crystal; space group; case; functional; result
A15 AlV₃; -; Ge replacing Al, 25% Ge; r2SCAN+SOC; "N(E) within ~0.4 eV of EF 1.205 states/eV per atom; total spin moment ms of the cell 5.989 μB; maximum local spin moment 0.412 μB; largest magnitude of the atomic orbital moment μL 0.009 μB"
GaV₄MgC₂; #187; -; DFT (r2SCAN); N(E) within ~0.4 eV of EF 0.597 states/eV per atom
Al₂Au₂MgBa; #164; La replacing Ba, 1 in 9; DFT-PBEsol; N(E) within ~0.4 eV of EF 0.472 states/eV per atom
inverse Heusler GaNiFe₂; -; neutral Ni-site vacancy, 32-atom cell; DFT-PBEsol; "N(E) within ~0.4 eV of EF 0.716 states/eV per atom; spin polarisation near the Fermi level -16.84 %; maximum local spin moment 2.604 μB"
MoNb₂HfO₆; #146; -; DFT-PBEsol; N(E) within ~0.4 eV of EF 0.582 states/eV per atom
Au₈Pt₄Ca; #12; neutral Au-site vacancy (next to 5 Au, 1 Ca and 4 Pt), 26-atom cell; DFT-PBEsol; N(E) within ~0.4 eV of EF 0.479 states/eV per atom
GaHf₄C₃; #194; N replacing C (site 2 of 2), 1 in 18; DFT (r2SCAN); N(E) within ~0.4 eV of EF 0.185 states/eV per atom
Fe4As4Sb3P; Cm; -; DFT (r2SCAN); "N(E) within ~0.4 eV of EF 0.337 states/eV per atom; mixing enthalpy with respect to P2/m FeAsP and P2/m FeAsSb -2.217 meV atom⁻¹"
HgCs₂F₅; #123; Zn replacing Hg, 1 in 4; hybrid DFT (HSE06); N(E) within ~0.4 eV of EF 0.270 states/eV per atom
Rh₅Ru₄; #139; neutral Rh-site vacancy (next to 6 Rh and 6 Ru), 27-atom cell; mBEEF; N(E) within ~0.4 eV of EF 1.032 states/eV per atom
Cr3Ge; Pm-3n; Pb substituting for Cr, 1 in 24; DFT-PBEsol; N(E) within ~0.4 eV of EF 0.850 states/eV per atom
Ta3W2Fe; P4/mmm; -; MS-B86bl; "N(E) within ~0.4 eV of EF 0.666 states/eV per atom; spin polarisation near the Fermi level 20.03 %; maximum local spin moment 1.285 μB"
Dy4Ir7Ge6; Im-3m; -; DFT-PBEsol; "N(E) within ~0.4 eV of EF 1.443 states/eV per atom; spin polarisation near the Fermi level -73.84 %; maximum local spin moment 4.792 μB"
Ti₂MgO₄; #141; -; PBEsol+U; N(E) within ~0.4 eV of EF 0.544 states/eV per atom
IrBaGe; #129; Si replacing Ge, 1 in 16; BEEF-vdW; N(E) within ~0.4 eV of EF 0.576 states/eV per atom
Ta₄N₅; #87; -; DFT-PBEsol; N(E) within ~0.4 eV of EF 0.200 states/eV per atom